Simulation summary

crystal  symmetry  method  remark  enthalpy of formation [eV atom⁻¹]
Ni3Au  P63/mmc  LDA  doubtful: it includes the strain energy of another functional's geometry  0.1
InGaAlS₃  Cm  PET-OMat-S+D3(BJ) (machine-learned potential)  -  -0.7
CuNi₂InSb  P3m1  mBEEF  -  -0.2
CdSnGe₂P₃As  P1  PBEsol  -  0.0